Compound	Symmetry	System	Theory	Remark	Result
AlGa₅MgN₂P₅	P1, no. 1	short dopant–dopant distance	r2SCAN meta-GGA	-	computed gap between filled and empty levels 0.000 eV
CuBC₄N₄	P-43m, no. 215	W-on-Cu substitution, site fraction 1/4	revM11	-	computed gap between filled and empty levels 0.000 eV; net spin moment of the cell 1 μB; largest spin moment on one atom 0.220 μB
MgHg4Te5	R3m	neutral Te vacancy (site 4 of 5), 40-atom cell	DFT (PBEsol)	-	computed gap between filled and empty levels 0.057 eV
ZrSnSe4	Pmn21	-	rev-vdW-DF2	-	computed gap between filled and empty levels 0.000 eV
PdSrF₆	R-3, no. 148	O-on-F substitution, site fraction 1/24	DD-r²SCANH	-	computed gap between filled and empty levels 6.461 eV; net spin moment of the cell 1 μB; largest spin moment on one atom 0.889 μB
HgCdSeTe	P1, no. 1	-	DFT (PBEsol)	-	computed gap between filled and empty levels 0.018 eV
SnCu₂MgSe₄	I-4, no. 82	S-on-Se substitution, site fraction 1/16	WC	-	computed gap between filled and empty levels 0.000 eV
Cu₂Ba₃Cs₂Sb₂S₁₀	P-1, no. 2	P-on-S substitution (site 1 of 5), site fraction 1/20	DD-r²SCANH	-	computed gap between filled and empty levels 1.678 eV; net spin moment of the cell 1 μB; largest spin moment on one atom 0.221 μB
Zn₂KCsAs₂	P-3m1, no. 164	neutral Zn monovacancy, 24 atoms/cell	BLYP+D3(BJ)	-	computed gap between filled and empty levels 0.000 eV
B₅N₂P₂As	I-4m2, no. 119	Si-on-B substitution (next to 2 N), site fraction 1/25	rev-vdW-DF2	-	computed gap between filled and empty levels 0.000 eV
Zn₆S₄SeTe	Cm, no. 8	neutral Zn monovacancy (site 2 of 6), 36 atoms/cell	r2SCAN meta-GGA	-	computed gap between filled and empty levels 0.430 eV
Pb2SnS2Se	Pm	neutral Se vacancy (next to 4 Pb and 2 Sn), 24-atom cell	r²SCAN+rVV10	-	computed gap between filled and empty levels 0.000 eV
Sn₃TiS₂Se₆	P3m1, no. 156	-	optB88-vdW	-	computed gap between filled and empty levels 0.029 eV
Ga₂S₂Te	I4₁md, no. 109	As-on-Te substitution, site fraction 1/6	HSEsol	-	computed gap between filled and empty levels 1.423 eV; net spin moment of the cell 1 μB; largest spin moment on one atom 0.453 μB
Ta2SnO6	C2/c	Bi substituting for Ta, 1 in 8	optB88-vdW	-	computed gap between filled and empty levels 0.798 eV
VNb₂TaN₄	Pmm2, no. 25	Pb-on-Ta substitution, site fraction 1/4	vdW-DF-cx	-	computed gap between filled and empty levels 0.000 eV
CdHg3Te4	I-42m	neutral Cd vacancy, 32-atom cell	MS1	-	computed gap between filled and empty levels 0.000 eV
CdPb₂Te₃	Immm, no. 71	neutral Te-on-Pb antisite, 30 atoms/cell	HSE06 hybrid DFT	-	computed gap between filled and empty levels 0.000 eV
Cu2HgSnTe4	I-42m	Tl substituting for Hg, 1 in 5	DFT (PBEsol)	-	computed gap between filled and empty levels 0.000 eV
VBiZn₂O₆	P-1, no. 2	P-on-O substitution (site 1 of 6), site fraction 1/24	DFT-LDA	-	computed gap between filled and empty levels 0.246 eV
Ga₆P₃As₂Sb	Cm, no. 8	Ge-on-As substitution (site 2 of 2), site fraction 1/6	DFT-LDA	-	computed gap between filled and empty levels 0.000 eV
karrooite (MgTi2O5)	Cmcm	Co substituting for Ti, 1 in 12	DD-r²SCANH	-	computed gap between filled and empty levels 3.130 eV; net spin moment of the cell 5 μB; largest spin moment on one atom 3.339 μB
Sn₂Hf₃S₂Se₈	P-3m1, no. 164	neutral Se monovacancy (site 3 of 4), 45 atoms/cell	r²SCAN+D3(BJ)-ATM	doubtful: the moment doesn't fit the electron count, so bands are partly filled on this k-mesh	computed gap between filled and empty levels 0.000 eV
VInO₄-V	-	P-on-O substitution (2-fold site), 6.25% P substitution	HISS	-	computed gap between filled and empty levels 2.372 eV; net spin moment of the cell 1 μB; largest spin moment on one atom 0.853 μB
α-GeSe	Pnma, no. 62	Rh-on-Ge substitution, site fraction 1/16	MVS	-	computed gap between filled and empty levels 0.234 eV
AlIn₇P₂Sb₆	Pm, no. 6	Se-on-P substitution (next to 4 In), site fraction 1/4	DFT-LDA	-	computed gap between filled and empty levels 0.000 eV
pyrite-type PdN₂	Pa-3, no. 205	Hf-on-Pd substitution, site fraction 1/8	vdW-DF3-opt1	-	computed gap between filled and empty levels 0.000 eV
In5AsSb4	Cm	neutral In-on-Sb antisite (site 3 of 4), 30-atom cell	HSE06 hybrid DFT	-	computed gap between filled and empty levels 0.000 eV
In₂B₂PAs₃	Cm, no. 8	neutral As-on-B antisite (site 1 of 2), 32 atoms/cell	vdW-DF-cx	-	computed gap between filled and empty levels 0.034 eV
CdPb₃SeTe₃	Pmmm, no. 47	neutral Pb monovacancy (site 2 of 2), 32 atoms/cell	r²SCAN+rVV10	doubtful: the moment doesn't fit the electron count, so bands are partly filled on this k-mesh	computed gap between filled and empty levels 0.000 eV
Ge₅Si₁₁	Cm, no. 8	neutral Si monovacancy (site 3 of 11), 32 atoms/cell	GFN1-xTB (tight binding)	-	computed gap between filled and empty levels 0.000 eV
Cd₈Se₃Te₅	P3m1, no. 156	I-on-Te substitution (site 1 of 5), 20% I substitution	DFT-LDA	-	computed gap between filled and empty levels 0.000 eV